Calculated properties

polar o-HfO2 with 75% of the cations replaced by Zr (cell relaxed to zero stress, single Zr24Hf8O64 SQS, all units switched together through Pbcm, oxygen penetrating the cation planes) was studied in DFT-LDA (remark: the same calculation in r2SCAN+rVV10 missed its lab check; real films switch at far lower fields), where its intrinsic coercive field from the path's steepest slope (forward) equals 15.2 MV/cm and its intrinsic coercive field from the path's steepest slope (backward) equals 15.2 MV/cm.
Within HSE06 on r2SCAN geometries, an In atom (bonded to 5 O; 3.74 Å from the defect) at interstitial H (charge -1; as H on metal; nearest metals Ga at 1.6 Å, Zn at 2.1 Å, Ga at 3.2 Å, Zn at 3.4 Å and In at 3.7 Å) in a-InGaZnO4 at a low density of 4.75 g/cm³ (remark: such values missed their lab check, which had only other elements; a learned potential made the glass; usually not the lowest form at this charge; the sign means little, as η is near 1) is found to have a quadrupole coupling C_Q of ¹¹⁵In of 338 MHz.
The reaction HCl(g) → HCl(surface, split or whole) on hydroxylated (0001) surface of α-quartz SiO2, initially with 9.7 geminal silanol groups nm⁻², after adsorbing 4.2 HCl nm⁻² (cell area 1.44 nm²) was studied in HSE06//r2SCAN+rVV10 (remark: not checked against measurements), where its mean reaction energy (from zero up to this coverage) equals -0.19 eV and its mean reaction energy (from 2.8 per nm² up to this coverage) equals -0.24 eV.
Si–N bond cleavage by F⁻ in the silicon nitride cluster model Si(OH)3-NH2 in aqueous solution (2 extra explicit H2O, [etchant] = 1 M, associative pathway) was studied in ωB97M-V/C-PCM//B3LYP-D4 (remark: this method missed its lab check), where its Gibbs energy of the fourth transition state relative to the separated reactants (Si-N breaks, 25 °C) equals 15.1 kJ/mol and its Gibbs energy of the product complex relative to the separated reactants (25 °C) equals -14.6 kJ/mol.
[In(C2H4NO2)(OH)(H2O)3]+ (solvent: water) (distorted octahedral, singlet, ligand bound by 1 amine N and 1 carboxyl O; ligand, in any protonation state: glycinate) was studied in ωB97M-V/SMD//B3LYP-D4 with no outer waters, where its HOMO energy equals -10.255 eV, its LUMO energy (may be a diffuse state) equals 0.152 eV, its continuum solvation energy equals -407.5 kJ/mol and its dipole moment (about the center of mass) equals 7.41 D.
Within LDA on r2SCAN+rVV10 geometries, a freestanding (-111)-oriented monoclinic HfO2 (P21/c) thin film with a thickness of 6 cation layers (no surface passivation, Ba incorporated on Hf sites of the second cation layer from the top, 1 per 44 Å² cell along with 1 oxygen vacancy) (remark: the same calculation in r2SCAN+rVV10 missed its lab check) is found to have a segregation energy from the film's middle (negative if favorable) of -0.460 eV per Ba.
Within DFT-LDA, polar orthorhombic (Pca21) HfO2 with Ti on 25% of the cation sites (stress-free, one quasi-random Hf24Ti8O64 cell, uniform polarization reversal through the tetragonal structure) (remark: the same calculation in r2SCAN+rVV10 missed its lab check; the tetragonal structure is no minimum here, so the path may pass by others; real films switch at far lower fields) is found to have an intrinsic coercive field from the path's steepest slope (forward) of 15.4 MV/cm and an intrinsic coercive field from the path's steepest slope (backward) of 13.1 MV/cm.
Within r2SCAN+rVV10, Si/β-Mo2N(001) (single adatom, clean surface) (remark: this method missed its lab check on barriers; the slab's magnetism may be an artefact) is found to have a hopping diffusion barrier in the easiest direction of 1.579 eV.